Relaxed structures from a DFT study of the etch step (*O)SiF3 + HCl(g) + H2O(g) → *OH + H2O(g) + SiClF3(g) (HCl breaking the last Si-O back bond, with H2O as the proton's relay; once the site has reacted with 2 HF) on α-cristobalite SiO2(101) with 4.9 single silanols per nm²

They can include metastable forms, forms that only their symmetry keeps from distorting, and reference structures, such as a clean host or a free molecule. Many lattices were held, and may come from another functional. Learned potentials proposed many of the starting structures, and made any amorphous part.

A slab (1 Cl, 3 F, 20 H, 64 O and 32 Si atoms), relaxed in r2SCAN+rVV10 with the first 40 atoms held:
120
Lattice="12.8567 0 0 -2.0524 12.6918 0 0 0 25" pbc="T T F"
H 7.08 2.814 6
H 3.353 5.987 6
H -0.375 9.16 6
H 8.755 12.333 6
H 1.73 0.184 6.474
H 10.859 3.357 6.474
H 7.132 6.53 6.474
H 3.405 9.703 6.474
O 5.86 1.102 7.332
O 2.133 4.275 7.332
O 11.262 7.448 7.332
O 7.535 10.621 7.332
Si 6.589 2.542 7.355
Si 2.862 5.715 7.355
Si -0.866 8.888 7.355
Si 8.264 12.061 7.355
Si 2.254 0.295 7.843
O 9.267 0.518 7.774
Si 11.383 3.467 7.843
O 5.539 3.691 7.774
Si 7.656 6.64 7.843
O 1.812 6.864 7.774
Si 3.929 9.813 7.843
O 10.941 10.037 7.774
O 0 2.816 7.898
O 9.129 5.989 7.898
O 5.402 9.162 7.898
O 1.675 12.335 7.898
Si 5.232 0.017 8.345
O 2.383 1.84 8.29
Si 1.505 3.19 8.345
O 11.512 5.013 8.29
Si 10.634 6.363 8.345
O 7.785 8.186 8.29
Si 6.907 9.536 8.345
O 4.058 11.358 8.29
O 7.806 2.577 8.414
O 4.078 5.75 8.414
O 0.351 8.923 8.414
O 9.481 12.096 8.414
Si 9.102 1.723 8.849
Si 5.374 4.896 8.841
Si 10.776 11.234 8.849
O 10.413 2.669 8.868
O 6.685 5.84 8.864
Si 1.65 8.066 8.854
O 2.953 9.022 8.862
O -0.779 12.194 8.866
O 10.697 7.015 9.819
O 7.054 10.142 9.825
O 5.267 0.616 9.857
O 1.494 3.754 9.864
O 8.861 1.18 10.349
O 5.11 4.332 10.321
O 10.559 10.633 10.333
O 1.459 7.503 10.353
O 5.46 8.615 11.237
Si 4.607 0.402 11.314
O 9.33 5.391 11.33
Si 10.092 6.81 11.292
Si 6.353 9.944 11.257
O 1.594 11.798 11.254
Si 0.904 3.621 11.363
O -0.019 2.283 11.476
O 5.42 11.24 11.495
O 9.059 8.01 11.61
O -0.013 4.908 11.684
O 3.882 1.734 11.789
Si 5.69 4.64 11.799
Si 9.295 1.404 11.889
O 7.166 3.998 11.858
Si 1.993 7.785 11.862
Si 11.061 10.868 11.853
H 5.909 11.991 11.932
O 10.756 0.694 12.08
O 5.893 6.211 12.098
O 3.451 7.134 12.061
O -0.346 10.221 12.079
H 4.237 11.861 12.071
O 2.106 9.372 12.152
O -1.701 12.458 12.151
O 9.5 2.953 12.288
Si 8.656 4.333 12.339
Si 4.986 7.522 12.346
Si 12.296 1.071 12.373
O 2.088 3.528 12.446
O 11.251 6.861 12.41
O 7.47 9.952 12.428
Si 1.176 10.678 12.37
O 3.722 12.67 12.43
O 8.26 0.616 12.83
Si -0.265 6.041 12.823
Si 8.8 9.095 12.779
Si 3.506 2.881 12.884
O 4.637 4.035 12.853
O 0.978 7.062 12.886
O 10.015 10.164 12.869
F 6.444 2.14 13.487
O 8.758 4.99 13.835
O 5.136 8.093 13.846
Si 6.824 0.614 13.899
O 1.255 11.278 13.862
O 12.262 1.418 13.994
H 7.921 12.161 14.09
H 6.01 8.315 14.186
O 8.496 8.373 14.198
H 2.063 11.666 14.224
O 3.284 2.249 14.348
O -0.451 5.386 14.29
H 8.81 7.47 14.325
F 5.162 11.763 14.275
H 0.24 1.591 14.449
H 8.374 4.461 14.545
H 11.524 5.079 14.517
H 11.08 0.495 14.643
H 4.02 1.729 14.71
F 5.439 0.51 14.838
O 8.256 12.583 14.907
H 9.489 0.484 15.255
Cl 8.059 1.437 15.649

A slab (1 Cl, 3 F, 20 H, 64 O and 32 Si atoms), relaxed in r2SCAN+rVV10 with the first 40 atoms held:
120
Lattice="12.8567 0 0 -2.0524 12.6918 0 0 0 25" pbc="T T F"
H 7.08 2.814 6
H 3.353 5.987 6
H -0.375 9.16 6
H 8.755 12.333 6
H 1.73 0.184 6.474
H 10.859 3.357 6.474
H 7.132 6.53 6.474
H 3.405 9.703 6.474
O 5.86 1.102 7.332
O 2.133 4.275 7.332
O 11.262 7.448 7.332
O 7.535 10.621 7.332
Si 6.589 2.542 7.355
Si 2.862 5.715 7.355
Si -0.866 8.888 7.355
Si 8.264 12.061 7.355
Si 2.254 0.295 7.843
O 9.267 0.518 7.774
Si 11.383 3.467 7.843
O 5.539 3.691 7.774
Si 7.656 6.64 7.843
O 1.812 6.864 7.774
Si 3.929 9.813 7.843
O 10.941 10.037 7.774
O 0 2.816 7.898
O 9.129 5.989 7.898
O 5.402 9.162 7.898
O 1.675 12.335 7.898
Si 5.232 0.017 8.345
O 2.383 1.84 8.29
Si 1.505 3.19 8.345
O 11.512 5.013 8.29
Si 10.634 6.363 8.345
O 7.785 8.186 8.29
Si 6.907 9.536 8.345
O 4.058 11.358 8.29
O 7.806 2.577 8.414
O 4.078 5.75 8.414
O 0.351 8.923 8.414
O 9.481 12.096 8.414
Si 9.104 1.721 8.845
Si 5.375 4.894 8.846
Si 10.773 11.234 8.848
O 10.411 2.671 8.87
O 6.684 5.841 8.865
Si 1.651 8.063 8.852
O 2.95 9.026 8.863
O -0.777 12.191 8.866
O 1.527 3.858 9.81
O 10.698 7.011 9.821
O 7.012 10.154 9.824
O 5.238 0.587 9.882
O 8.89 1.158 10.346
O 5.154 4.307 10.331
O 1.481 7.469 10.342
O 10.52 10.642 10.325
O 5.465 8.586 11.241
Si 4.58 0.358 11.343
Si 1.008 3.651 11.319
O 9.361 5.34 11.303
Si 10.107 6.772 11.297
Si 6.35 9.925 11.272
O 1.596 11.736 11.286
O 0.369 2.169 11.407
O 9.064 7.948 11.648
O 5.441 11.232 11.586
O -0.061 4.796 11.7
O 11.058 0.76 11.827
Si 9.564 1.358 11.798
Si 5.769 4.585 11.804
Si 11.097 10.789 11.828
O 3.835 1.675 11.857
O 7.231 3.907 11.885
Si 2.029 7.71 11.851
O -0.33 10.051 11.92
O 3.491 7.062 12.047
H 6.001 11.935 12.028
O 5.948 6.16 12.096
H 4.282 11.887 12.137
O 9.613 2.903 12.246
O 2.145 9.296 12.162
O -1.527 12.348 12.194
Si 12.56 1.035 12.333
O 2.251 3.763 12.329
Si 8.738 4.261 12.319
Si 5.022 7.467 12.338
Si 1.145 10.559 12.329
O 11.275 6.804 12.408
O 7.49 9.903 12.409
O 3.691 12.659 12.488
O 8.693 0.45 12.842
Si -0.253 5.968 12.819
Si 8.816 9.069 12.794
Si 3.516 2.923 12.862
O 4.778 3.927 12.892
O 1.013 6.962 12.855
O 10.067 10.09 12.855
H 9.279 0.115 13.606
F 6.452 1.955 13.611
O 8.856 4.904 13.819
O 5.176 8.026 13.844
O 1.067 11.097 13.846
O 12.474 1.495 13.9
Si 6.398 0.484 14.228
H 6.06 8.206 14.185
O 8.484 8.373 14.222
H 0.441 1.755 14.332
O 3.068 2.379 14.317
O -0.421 5.349 14.304
H 1.832 11.462 14.301
F 4.932 11.691 14.269
H 8.944 7.555 14.437
H 8.41 4.423 14.524
H 11.597 4.918 14.495
H 11.032 0.362 14.77
H 3.635 1.733 14.755
O 8.198 12.476 14.789
F 4.921 0.351 14.869
H 9.723 0.054 15.555
Cl 7.488 1.089 15.954

A slab (1 Cl, 3 F, 20 H, 64 O and 32 Si atoms), relaxed in r2SCAN+rVV10 with the first 40 atoms held:
120
Lattice="12.8567 0 0 -2.0524 12.6918 0 0 0 25" pbc="T T F"
H 7.08 2.814 6
H 3.353 5.987 6
H -0.375 9.16 6
H 8.755 12.333 6
H 1.73 0.184 6.474
H 10.859 3.357 6.474
H 7.132 6.53 6.474
H 3.405 9.703 6.474
O 5.86 1.102 7.332
O 2.133 4.275 7.332
O 11.262 7.448 7.332
O 7.535 10.621 7.332
Si 6.589 2.542 7.355
Si 2.862 5.715 7.355
Si -0.866 8.888 7.355
Si 8.264 12.061 7.355
Si 2.254 0.295 7.843
O 9.267 0.518 7.774
Si 11.383 3.467 7.843
O 5.539 3.691 7.774
Si 7.656 6.64 7.843
O 1.812 6.864 7.774
Si 3.929 9.813 7.843
O 10.941 10.037 7.774
O 0 2.816 7.898
O 9.129 5.989 7.898
O 5.402 9.162 7.898
O 1.675 12.335 7.898
Si 5.232 0.017 8.345
O 2.383 1.84 8.29
Si 1.505 3.19 8.345
O 11.512 5.013 8.29
Si 10.634 6.363 8.345
O 7.785 8.186 8.29
Si 6.907 9.536 8.345
O 4.058 11.358 8.29
O 7.806 2.577 8.414
O 4.078 5.75 8.414
O 0.351 8.923 8.414
O 9.481 12.096 8.414
Si 9.103 1.721 8.84
Si 5.375 4.891 8.848
Si 10.778 11.236 8.848
O 10.409 2.674 8.869
O 6.683 5.843 8.867
Si 1.653 8.063 8.852
O 2.953 9.023 8.864
O -0.78 12.197 8.865
O 5.246 0.631 9.848
O 1.522 3.882 9.799
O 10.69 6.998 9.827
O 6.932 10.161 9.834
O 8.903 1.139 10.334
O 5.172 4.283 10.331
O 1.489 7.46 10.34
O 10.564 10.639 10.333
O 1.618 11.695 11.153
Si 4.513 0.389 11.271
Si 0.991 3.685 11.301
O 9.31 5.352 11.314
Si 10.085 6.77 11.298
O 5.544 8.499 11.296
Si 6.306 9.924 11.307
O 0.358 2.201 11.391
O 3.567 1.657 11.615
O 9.061 7.968 11.637
O -0.09 4.822 11.675
O 5.328 11.142 11.739
O 11.074 0.747 11.829
Si 9.574 1.341 11.782
Si 5.76 4.47 11.826
Si -1.729 10.813 11.839
O 7.238 3.823 11.94
Si 2.03 7.706 11.851
O -0.304 10.083 12.008
O 3.487 7.052 12.075
H 5.869 11.883 12.126
O 9.659 2.898 12.208
O 5.885 6.035 12.197
O 2.153 9.288 12.153
O -1.502 12.377 12.19
Si 12.573 1.056 12.316
O 2.231 3.821 12.322
Si 8.749 4.229 12.32
Si 1.206 10.593 12.278
O 11.244 6.804 12.42
Si 5.03 7.401 12.379
O 7.507 9.946 12.397
H 4.123 12.233 12.404
O 5.533 0.267 12.54
Si 3.425 2.82 12.741
O 8.677 0.467 12.815
Si -0.27 5.978 12.81
O 0.995 6.971 12.85
Si 8.822 9.101 12.766
O 4.8 3.668 12.855
O 10.077 10.12 12.857
H 9.164 0.27 13.656
O 8.886 4.855 13.828
O 1.292 11.245 13.764
O 12.511 1.53 13.885
O 5.201 7.959 13.89
H 2.085 11.771 13.924
O 2.945 2.206 14.167
H 6.099 8.131 14.197
O 8.498 8.419 14.212
H 0.499 1.778 14.287
O -0.43 5.342 14.292
H 8.993 7.626 14.443
H 8.454 4.348 14.524
H 11.594 4.893 14.466
H 3.536 1.602 14.626
F 7.16 2.13 14.707
H 11.046 0.723 14.779
O 10.198 0.302 15.019
F 5.16 12.236 14.976
H 8.379 12.11 15.324
F 5.103 0.836 15.491
Si 6.679 0.897 15.544
Cl 7.256 1.125 17.441

A slab (1 Cl, 3 F, 20 H, 64 O and 32 Si atoms), relaxed in r2SCAN+rVV10 with the first 40 atoms held:
120
Lattice="12.8567 0 0 -2.0524 12.6918 0 0 0 25" pbc="T T F"
H 7.08 2.814 6
H 3.353 5.987 6
H -0.375 9.16 6
H 8.755 12.333 6
H 1.73 0.184 6.474
H 10.859 3.357 6.474
H 7.132 6.53 6.474
H 3.405 9.703 6.474
O 5.86 1.102 7.332
O 2.133 4.275 7.332
O 11.262 7.448 7.332
O 7.535 10.621 7.332
Si 6.589 2.542 7.355
Si 2.862 5.715 7.355
Si -0.866 8.888 7.355
Si 8.264 12.061 7.355
Si 2.254 0.295 7.843
O 9.267 0.518 7.774
Si 11.383 3.467 7.843
O 5.539 3.691 7.774
Si 7.656 6.64 7.843
O 1.812 6.864 7.774
Si 3.929 9.813 7.843
O 10.941 10.037 7.774
O 0 2.816 7.898
O 9.129 5.989 7.898
O 5.402 9.162 7.898
O 1.675 12.335 7.898
Si 5.232 0.017 8.345
O 2.383 1.84 8.29
Si 1.505 3.19 8.345
O 11.512 5.013 8.29
Si 10.634 6.363 8.345
O 7.785 8.186 8.29
Si 6.907 9.536 8.345
O 4.058 11.358 8.29
O 7.806 2.577 8.414
O 4.078 5.75 8.414
O 0.351 8.923 8.414
O 9.481 12.096 8.414
Si 1.653 8.067 8.846
Si 10.779 11.235 8.847
Si 9.109 1.724 8.859
O 10.413 2.675 8.866
Si 5.372 4.888 8.855
O 6.68 5.839 8.865
O 2.956 9.027 8.872
O -0.777 12.193 8.867
O 5.248 0.648 9.827
O 1.529 3.849 9.815
O 10.69 7.009 9.824
O 6.89 10.16 9.835
O 5.124 4.288 10.335
O 1.474 7.488 10.338
O 10.556 10.629 10.327
O 8.973 1.197 10.393
O 1.685 11.642 11.15
Si 4.54 0.363 11.247
O 9.181 5.383 11.183
O 5.663 8.265 11.225
O 0.156 2.217 11.314
Si 0.915 3.656 11.288
Si 10.015 6.771 11.269
Si 6.242 9.78 11.265
O 3.495 1.542 11.589
O -0.087 4.862 11.629
O 9.016 8.003 11.584
H 4.14 10.289 11.649
O 4.98 10.77 11.611
Si 11.057 10.828 11.85
Si 9.486 1.471 11.901
O 7.181 3.783 11.91
Si 5.683 4.379 11.853
Si 1.983 7.705 11.859
O 3.446 7.066 12.069
O -0.34 10.162 12.053
O 10.938 0.826 12.197
O 2.142 9.296 12.189
O -1.619 12.406 12.167
H 4.326 12.378 12.197
O 9.592 3.027 12.32
Si 8.642 4.353 12.315
O 5.771 5.907 12.348
Si 1.188 10.606 12.298
O 5.663 0.316 12.418
Si 12.513 1.107 12.369
O 2.123 3.668 12.364
O 11.146 6.741 12.426
Si 5.009 7.322 12.388
O 7.407 9.971 12.367
Si 3.344 2.682 12.73
Si 8.73 9.104 12.741
O 4.712 3.526 12.829
Si -0.334 5.963 12.81
O 0.902 7.017 12.824
O 9.989 10.128 12.839
O 8.447 0.699 12.89
O 8.645 5.157 13.709
O 5.148 8.046 13.826
O 1.327 11.303 13.767
O -0.036 1.645 13.896
H 0.909 1.801 14.107
O 2.873 1.964 14.124
O 8.384 8.365 14.144
O -0.389 5.236 14.232
H 6.038 8.166 14.185
H 2.175 11.19 14.209
H 3.253 1.097 14.312
H 8.684 7.452 14.251
Si 7.833 0.683 14.353
H 9.078 4.821 14.53
F 4.985 12.059 14.642
F 6.956 1.934 14.68
H 11.693 5.198 14.825
H 11.911 1.941 15.119
F 9.019 0.691 15.417
H 10.574 1.451 15.866
O 11.339 2.048 15.95
H 10.922 3.076 16.035
Cl 10.194 4.567 16.204

A slab (1 Cl, 3 F, 20 H, 64 O and 32 Si atoms), relaxed in r2SCAN+rVV10 with the first 40 atoms held:
120
Lattice="12.8567 0 0 -2.0524 12.6918 0 0 0 25" pbc="T T F"
H 7.08 2.814 6
H 3.353 5.987 6
H -0.375 9.16 6
H 8.755 12.333 6
H 1.73 0.184 6.474
H 10.859 3.357 6.474
H 7.132 6.53 6.474
H 3.405 9.703 6.474
O 5.86 1.102 7.332
O 2.133 4.275 7.332
O 11.262 7.448 7.332
O 7.535 10.621 7.332
Si 6.589 2.542 7.355
Si 2.862 5.715 7.355
Si -0.866 8.888 7.355
Si 8.264 12.061 7.355
Si 2.254 0.295 7.843
O 9.267 0.518 7.774
Si 11.383 3.467 7.843
O 5.539 3.691 7.774
Si 7.656 6.64 7.843
O 1.812 6.864 7.774
Si 3.929 9.813 7.843
O 10.941 10.037 7.774
O 0 2.816 7.898
O 9.129 5.989 7.898
O 5.402 9.162 7.898
O 1.675 12.335 7.898
Si 5.232 0.017 8.345
O 2.383 1.84 8.29
Si 1.505 3.19 8.345
O 11.512 5.013 8.29
Si 10.634 6.363 8.345
O 7.785 8.186 8.29
Si 6.907 9.536 8.345
O 4.058 11.358 8.29
O 7.806 2.577 8.414
O 4.078 5.75 8.414
O 0.351 8.923 8.414
O 9.481 12.096 8.414
Si 1.654 8.067 8.848
Si 10.779 11.237 8.846
Si 9.106 1.724 8.853
O 10.413 2.672 8.868
Si 5.371 4.887 8.854
O 6.68 5.838 8.866
O 2.957 9.026 8.871
O -0.775 12.193 8.868
O 5.263 0.639 9.833
O 1.552 3.857 9.808
O 10.672 6.992 9.835
O 6.901 10.163 9.832
O 5.118 4.285 10.332
O 1.476 7.494 10.343
O 10.555 10.646 10.331
O 8.947 1.182 10.378
O 9.248 5.318 11.242
O 5.678 8.265 11.221
O 1.741 11.637 11.189
Si 4.57 0.375 11.265
O 0.243 2.187 11.31
Si 0.958 3.647 11.286
Si 10.034 6.735 11.297
Si 6.255 9.779 11.262
O 3.493 1.541 11.576
O -0.068 4.836 11.618
O 9.016 7.946 11.643
O 5.028 10.795 11.626
H 4.173 10.349 11.713
Si 5.699 4.369 11.842
Si 11.089 10.815 11.847
Si 9.519 1.403 11.867
O 7.192 3.765 11.871
Si 2.005 7.692 11.86
O 3.469 7.049 12.047
O -0.307 10.141 12.004
O 11 0.799 12.073
O 2.164 9.277 12.217
O -1.57 12.383 12.211
Si 8.651 4.284 12.343
O 5.797 5.898 12.335
Si 1.211 10.588 12.307
H 4.415 12.602 12.305
Si 12.556 1.089 12.353
O 9.573 2.937 12.356
O 2.161 3.688 12.363
O 11.188 6.735 12.434
Si 5.028 7.31 12.375
O 7.435 9.963 12.355
O 5.655 0.415 12.465
Si 3.366 2.676 12.727
O 4.738 3.517 12.829
Si -0.301 5.934 12.799
O 0.936 6.985 12.828
Si 8.751 9.096 12.757
O 10.033 10.09 12.829
O 8.576 0.513 12.869
O 8.575 5.034 13.76
O 5.157 8.031 13.817
O 1.299 11.268 13.787
O -0.105 1.657 13.888
H 0.822 1.826 14.147
O 2.891 1.962 14.12
O -0.384 5.151 14.193
H 6.044 8.146 14.185
O 8.372 8.433 14.189
H 3.261 1.089 14.3
H 2.087 11.069 14.301
Si 6.691 12.532 14.3
H 8.777 7.59 14.426
F 8.066 11.807 14.502
H 9.125 4.852 14.553
F 5.509 11.563 14.611
H 11.788 5.314 14.872
H 11.753 2.151 15.041
F 8.748 0.973 15.418
H 10.362 1.8 15.79
O 11.176 2.329 15.85
H 10.861 3.401 15.984
Cl 10.265 4.917 16.261

A slab (1 Cl, 3 F, 20 H, 64 O and 32 Si atoms), relaxed in r2SCAN+rVV10 with the first 40 atoms held:
120
Lattice="12.8567 0 0 -2.0524 12.6918 0 0 0 25" pbc="T T F"
H 7.08 2.814 6
H 3.353 5.987 6
H -0.375 9.16 6
H 8.755 12.333 6
H 1.73 0.184 6.474
H 10.859 3.357 6.474
H 7.132 6.53 6.474
H 3.405 9.703 6.474
O 5.86 1.102 7.332
O 2.133 4.275 7.332
O 11.262 7.448 7.332
O 7.535 10.621 7.332
Si 6.589 2.542 7.355
Si 2.862 5.715 7.355
Si -0.866 8.888 7.355
Si 8.264 12.061 7.355
Si 2.254 0.295 7.843
O 9.267 0.518 7.774
Si 11.383 3.467 7.843
O 5.539 3.691 7.774
Si 7.656 6.64 7.843
O 1.812 6.864 7.774
Si 3.929 9.813 7.843
O 10.941 10.037 7.774
O 0 2.816 7.898
O 9.129 5.989 7.898
O 5.402 9.162 7.898
O 1.675 12.335 7.898
Si 5.232 0.017 8.345
O 2.383 1.84 8.29
Si 1.505 3.19 8.345
O 11.512 5.013 8.29
Si 10.634 6.363 8.345
O 7.785 8.186 8.29
Si 6.907 9.536 8.345
O 4.058 11.358 8.29
O 7.806 2.577 8.414
O 4.078 5.75 8.414
O 0.351 8.923 8.414
O 9.481 12.096 8.414
Si 5.378 4.895 8.847
Si 10.779 11.238 8.844
Si 9.103 1.721 8.85
O 10.41 2.668 8.871
O 6.679 5.85 8.862
Si 1.647 8.065 8.853
O 2.954 9.017 8.864
O -0.777 12.195 8.863
O 1.565 3.826 9.825
O 10.67 7.05 9.802
O 6.974 10.121 9.846
O 5.263 0.603 9.858
O 5.195 4.305 10.335
O 1.421 7.498 10.346
O 10.548 10.659 10.326
O 8.881 1.154 10.365
H 5.605 12.027 10.929
O 9.124 5.502 11.209
O 1.58 11.696 11.166
Si 4.51 0.371 11.277
O 0.073 2.264 11.301
Si 0.921 3.645 11.289
Si 9.994 6.868 11.25
Si 6.275 9.959 11.294
O 5.364 8.632 11.375
O 5.305 11.267 11.451
O 3.581 1.651 11.602
O -0.061 4.888 11.576
O 9.012 8.101 11.582
Si 9.468 1.503 11.846
Si 11.037 10.896 11.847
Si 5.704 4.558 11.851
Si 1.92 7.717 11.873
O 10.892 0.783 12.03
O 9.638 3.084 12.111
O 7.182 3.939 12.069
O 3.378 7.058 12.054
O -0.397 10.167 12.068
O 5.799 6.133 12.191
O 2.043 9.296 12.224
O -1.623 12.471 12.165
Si 12.44 1.137 12.346
Si 8.711 4.399 12.314
Si 1.127 10.628 12.306
O 2.069 3.601 12.425
O 11.155 6.802 12.366
Si 4.903 7.461 12.407
H 4.167 12.211 12.362
O 5.544 0.213 12.522
O 7.383 9.939 12.464
Si 3.42 2.772 12.769
O 4.676 3.788 12.825
Si -0.371 5.965 12.751
Si 8.768 9.156 12.795
O 9.952 10.255 12.838
O 8.413 0.887 12.903
O 0.881 6.981 12.868
O 9.022 4.949 13.813
O 1.211 11.312 13.787
O -0.18 1.607 13.887
O 5.11 7.902 13.946
H 1.923 11.951 13.929
H -0.217 2.538 14.134
O -0.621 5.168 14.145
H 8.692 5.822 14.068
O 3.267 2.032 14.203
O 8.709 8.313 14.17
H 4.951 8.803 14.232
Si 7.906 0.738 14.406
H 11.312 5.136 14.427
F 5.265 11.989 14.623
F 6.791 1.787 14.751
H -0.321 11.783 14.823
H 0.677 0.244 14.918
H 3.899 2.266 14.887
H 8.975 8.824 14.959
F 9.083 0.953 15.416
O -1.062 12.126 15.357
H 10.689 11.269 15.72
Cl 9.573 10.579 16.214

A slab (1 Cl, 3 F, 20 H, 64 O and 32 Si atoms), relaxed in r2SCAN+rVV10 with the first 40 atoms held:
120
Lattice="12.8567 0 0 -2.0524 12.6918 0 0 0 25" pbc="T T F"
H 7.08 2.814 6
H 3.353 5.987 6
H -0.375 9.16 6
H 8.755 12.333 6
H 1.73 0.184 6.474
H 10.859 3.357 6.474
H 7.132 6.53 6.474
H 3.405 9.703 6.474
O 5.86 1.102 7.332
O 2.133 4.275 7.332
O 11.262 7.448 7.332
O 7.535 10.621 7.332
Si 6.589 2.542 7.355
Si 2.862 5.715 7.355
Si -0.866 8.888 7.355
Si 8.264 12.061 7.355
Si 2.254 0.295 7.843
O 9.267 0.518 7.774
Si 11.383 3.467 7.843
O 5.539 3.691 7.774
Si 7.656 6.64 7.843
O 1.812 6.864 7.774
Si 3.929 9.813 7.843
O 10.941 10.037 7.774
O 0 2.816 7.898
O 9.129 5.989 7.898
O 5.402 9.162 7.898
O 1.675 12.335 7.898
Si 5.232 0.017 8.345
O 2.383 1.84 8.29
Si 1.505 3.19 8.345
O 11.512 5.013 8.29
Si 10.634 6.363 8.345
O 7.785 8.186 8.29
Si 6.907 9.536 8.345
O 4.058 11.358 8.29
O 7.806 2.577 8.414
O 4.078 5.75 8.414
O 0.351 8.923 8.414
O 9.481 12.096 8.414
Si 1.653 8.067 8.846
Si 10.778 11.235 8.846
Si 9.109 1.723 8.858
O 10.413 2.675 8.866
Si 5.372 4.888 8.855
O 6.68 5.838 8.866
O 2.956 9.027 8.871
O -0.777 12.193 8.867
O 5.25 0.646 9.827
O 1.525 3.854 9.814
O 10.691 7.007 9.825
O 6.892 10.161 9.835
O 5.127 4.289 10.336
O 1.475 7.488 10.338
O 10.551 10.63 10.325
O 8.978 1.189 10.389
Si 4.546 0.362 11.249
O 9.191 5.375 11.19
O 5.677 8.262 11.228
O 1.693 11.64 11.157
O 0.173 2.206 11.307
Si 0.919 3.651 11.29
Si 10.023 6.765 11.273
Si 6.25 9.78 11.268
O 3.497 1.54 11.585
O 9.022 7.995 11.592
O 4.991 10.769 11.619
O -0.093 4.844 11.651
H 4.153 10.287 11.691
Si 11.066 10.82 11.844
Si 9.498 1.457 11.895
O 7.187 3.778 11.907
Si 5.691 4.376 11.853
Si 1.993 7.699 11.857
O -0.332 10.149 12.031
O 3.457 7.06 12.056
O 10.954 0.817 12.187
O 2.149 9.289 12.197
O -1.603 12.396 12.168
H 4.337 12.399 12.205
O 9.598 3.013 12.315
Si 8.651 4.34 12.315
Si 1.192 10.597 12.296
O 5.667 0.33 12.42
Si 12.528 1.097 12.363
O 2.13 3.667 12.362
O 5.78 5.903 12.353
O 11.157 6.739 12.426
Si 5.017 7.318 12.385
O 7.42 9.971 12.366
Si 3.351 2.679 12.726
Si 8.74 9.101 12.744
O 4.721 3.521 12.829
Si -0.327 5.96 12.821
O 0.918 7.003 12.822
O 10.002 10.121 12.839
O 8.466 0.672 12.883
O 8.661 5.136 13.716
O 5.145 8.044 13.824
O 1.315 11.295 13.766
O -0.017 1.639 13.888
H 0.929 1.793 14.095
O 2.881 1.96 14.121
H 6.032 8.171 14.187
O 8.39 8.371 14.15
H 3.267 1.095 14.309
O -0.374 5.28 14.266
H 8.696 7.461 14.27
H 2.125 11.121 14.256
Si 7.911 0.606 14.367
H 9.072 4.766 14.532
F 5.01 12.01 14.626
F 7.103 1.878 14.781
H 11.687 5.143 14.813
H 11.953 1.847 15.141
F 9.135 0.506 15.382
H 10.646 1.309 15.901
O 11.394 1.927 15.984
H 10.947 2.945 16.06
Cl 10.199 4.426 16.188

A slab (18 H, 63 O and 31 Si atoms), relaxed in r2SCAN+rVV10 with the first 40 atoms held:
112
Lattice="12.8567 0 0 -2.0524 12.6918 0 0 0 25" pbc="T T F"
H 7.08 2.814 6
H 3.353 5.987 6
H -0.375 9.16 6
H 8.755 12.333 6
H 1.73 0.184 6.474
H 10.859 3.357 6.474
H 7.132 6.53 6.474
H 3.405 9.703 6.474
O 5.86 1.102 7.332
O 2.133 4.275 7.332
O 11.262 7.448 7.332
O 7.535 10.621 7.332
Si 6.589 2.542 7.355
Si 2.862 5.715 7.355
Si -0.866 8.888 7.355
Si 8.264 12.061 7.355
Si 2.254 0.295 7.843
O 9.267 0.518 7.774
Si 11.383 3.467 7.843
O 5.539 3.691 7.774
Si 7.656 6.64 7.843
O 1.812 6.864 7.774
Si 3.929 9.813 7.843
O 10.941 10.037 7.774
O 0 2.816 7.898
O 9.129 5.989 7.898
O 5.402 9.162 7.898
O 1.675 12.335 7.898
Si 5.232 0.017 8.345
O 2.383 1.84 8.29
Si 1.505 3.19 8.345
O 11.512 5.013 8.29
Si 10.634 6.363 8.345
O 7.785 8.186 8.29
Si 6.907 9.536 8.345
O 4.058 11.358 8.29
O 7.806 2.577 8.414
O 4.078 5.75 8.414
O 0.351 8.923 8.414
O 9.481 12.096 8.414
Si 9.109 1.722 8.847
Si 10.776 11.237 8.846
O 10.41 2.678 8.866
Si 5.379 4.892 8.851
O 6.681 5.849 8.864
Si 1.65 8.065 8.852
O 2.953 9.021 8.866
O -0.775 12.19 8.867
O 1.538 3.866 9.809
O 10.67 7.024 9.815
O 6.912 10.153 9.836
O 5.244 0.609 9.851
O 5.203 4.295 10.341
O 1.448 7.489 10.349
O 10.529 10.657 10.332
O 8.954 1.152 10.356
O 0.156 2.174 11.228
O 9.153 5.406 11.203
Si 9.972 6.802 11.245
Si 4.488 0.446 11.27
Si 0.878 3.625 11.254
O 5.434 8.53 11.295
Si 6.217 9.946 11.284
O 1.634 11.722 11.272
O 3.475 1.704 11.461
O -0.182 4.801 11.577
O 8.976 8.027 11.568
O 5.182 11.147 11.623
Si 9.502 1.432 11.85
Si 5.676 4.517 11.875
Si 1.917 7.695 11.886
Si 11.042 10.847 11.852
H 5.644 11.978 11.853
O -0.374 10.144 12.027
O 10.958 0.808 12.143
O 7.156 3.922 12.137
O 3.379 7.069 12.132
O 9.588 3.004 12.185
O 5.772 6.087 12.228
O -1.608 12.41 12.212
Si 8.694 4.345 12.344
O 2.02 9.262 12.273
Si 1.142 10.615 12.341
Si 12.524 1.124 12.364
O 2.024 3.69 12.396
O 11.117 6.784 12.39
Si 4.923 7.452 12.401
O 7.402 9.985 12.395
O 5.462 0.579 12.558
Si 3.328 2.767 12.681
Si -0.415 5.92 12.729
Si 8.719 9.119 12.738
H 4.012 12.538 12.727
O 8.445 0.618 12.8
O 4.625 3.722 12.813
O 0.854 6.915 12.832
O 9.981 10.133 12.844
H 8.806 0.274 13.623
O -0.071 1.768 13.836
O 8.942 5.01 13.812
O 1.284 11.32 13.807
O 5.093 8.048 13.897
H 0.857 1.76 14.125
O 2.969 1.982 14.068
H 9.861 4.989 14.123
O -0.774 5.191 14.144
O 8.397 8.368 14.146
H 3.471 1.172 14.228
H 5.995 8.194 14.21
H -0.335 4.354 14.336
H 8.722 7.467 14.259
H 1.19 10.749 14.574
